Computed values

r2SCAN+rVV10 run on Pca2_1 ZrO2 (111) slab in vacuum (5 cation layers), polar axis ∥ c, double-sided NH3 adsorption at 1 per 46 Å² per face (remark: not checked against measurements) finished: parent-crystal ΔE vs. bulk monoclinic (P21/c) = 34.8 meV per cation
r2SCAN+rVV10 run on isolated slab with 10 metal-atom layers built from bulk P42/nmc Hf0.5Zr0.5O2 in the (112) orientation, bare slab with cations ordered in alternating Hf and Zr planes, Miller indices for a 3.6 × 3.6 × 5.2 Å cell (remark: not checked against measurements) finished: parent-crystal ΔE vs. bulk monoclinic (P21/c) = 94.9 meV per cation
r2SCAN on r2SCAN+rVV10 geometries run on a free-standing (011) film of 8 cation layers cut from polar orthorhombic (Pmn21) HfO2, indexed on a 3.4 × 5.1 × 3.8 Å cell, bare, faces named by its polarization as cut (remark: not checked against measurements) finished: parent-crystal ΔE vs. bulk monoclinic (P21/c) = 125.0 meV per cation